Computed values

transition-state theory on r²SCAN+rVV10 gives the reaction O-H* + Mo(cht)(CO)3 → O-Mo(CO)3(cht·H)* (Mo(cht)(CO)3 = tricarbonyl(cycloheptatriene)molybdenum) at a full inhibitor layer of (dimethylamino)trimethylsilane (bound by SiMe3(NMe2) + H* → SiC3H9* + C2H7N; 2.8 per nm²) on OH-terminated amorphous SiO₂ (4.1 OH nm⁻²) (at a gas pressure of 10 Pa, in a 1.45 nm² simulation cell) (remark: not checked against measurements; an upper limit; from a constrained structure, not a true saddle; one patch of a glass that a learned potential made; the final products' energy is unknown; the slab has a lower form; the true top may be higher; with estimated vibrations) a log10(net TOF / s⁻¹) at 150 °C, without competing reactions of -22.3, a log10(net TOF / s⁻¹) at 250 °C, without competing reactions of -18.3 and a log10(net TOF / s⁻¹) at 350 °C, without competing reactions of -15.6.